{"compound": "AlGaInAs₃", "space_group": "P1", "system": "Hg_Al center (site 1 of 2), sublattice concentration 1/4", "method": "MACE-MPA-0 (machine-learned potential)", "substitution energy [eV]": 1.33}
{"compound": "ScSnSe2I", "space_group": "I-4m2", "system": "(100) surface, 9.0 Å film", "method": "PW91", "ionization potential (IP) [eV]": 5.71}
{"compound": "brookite TiO2", "space_group": "Pbca", "system": "(010) surface, 9.2 Å film", "method": "PBEsol", "ionization potential (IP) [eV]": 7.92, "experimental value": "TiO2 (anatase, I41/amd): ionisation energy = 7.3 eV (valence band maximum relative to vacuum)"}
{"compound": "Ga₂InN₃(100) slab", "space_group": "Cmc2₁", "system": "15.0 Å thick film", "method": "PW91", "ionization potential (IP) [eV]": 6.03}
{"compound": "ordered Si₁.₅Ge₀.₅C", "space_group": "C2", "method": "PBE", "cell parameter a [Å]": 10.73, "length of lattice vector b [Å]": 4.771, "c [Å]": 6.796}
{"compound": "MoZrSe₂Te₂", "space_group": "Pm", "system": "atomically thin sheet, 1L", "method": "LDA", "mean density of states in a window of roughly ±0.2 eV centred on EF [states/eV per atom]": 0.524}
{"compound": "CuCo", "space_group": "Pmmn", "method": "MEAM (force field)", "remark": "without LO-TO splitting", "highest phonon wavenumber at q = 0 (without LO–TO splitting) [cm^-1]": 259}
{"compound": "Cu2GaAlO4", "space_group": "P-3m1", "system": "(11-20) surface, 4.4 Å film", "method": "PBE", "remark": "doubtful: it includes the strain energy of another functional's geometry", "surface formation energy [J/m^2]": 1.12}
{"compound": "ordered Hf₀.₅Ti₀.₅Si₂(010) slab", "space_group": "Amm2", "system": "3.6 Å thick film", "method": "vdW-DF-C09", "remark": "doubtful: it includes the strain energy of another functional's geometry", "surface formation energy [J/m^2]": 2.45}
{"compound": "AuMg₃", "system": "(0001) thin film, ≈8-Å-thick layer", "method": "PBEsol", "work function Φ [eV]": 3.33}
{"compound": "RuMoGe₂", "space_group": "P2₁", "method": "PBEsol", "average volume per atom [A^3/atom]": 14.6}
{"compound": "CdPSe₃", "space_group": "R3̄", "method": "optB88-vdW", "average volume per atom [A^3/atom]": 24.9}